Calculated properties

At the HISS level, a Si dangling bond (backed by two Si and one O) with added H near the interface of Al-doped HfO2/SiO2 on Si(001) (0.6 Å into the silicon from its upper (001) interface with SiO2 (interface 1)) (remark: one site in one model; shallow levels aren't counted; a lower structure may be missing) shows a thermodynamically stable charge state across the entire band gap of Si of 0.00 e.